Calculations on a nickel atom occupying a carbon lattice site (Ni_C) in 3C-SiC (charge +2, Ni relaxed off the site, like an interstitial beside a vacancy, no free-carrier scattering, 1e20 defects/cm³) with HSE06 (partly with r2SCAN force constants) + T-matrix and Boltzmann transport (remark: the same calculation in r2SCAN missed its lab check on dopants that give free carriers; the defect's scattering is probably a little low; may not be converged in the phonon mesh; from a small supercell, whose images affect the defect strongly) yield a lattice thermal conductivity at 300 K (free paths limited by boundaries to 20 nm) of 27.2 W/(m K), a lattice thermal conductivity at 300 K (free paths limited by boundaries to 100 nm) of 51.9 W/(m K) and a lattice thermal conductivity at 300 K (free paths limited by boundaries to 1000 nm) of 77.4 W/(m K).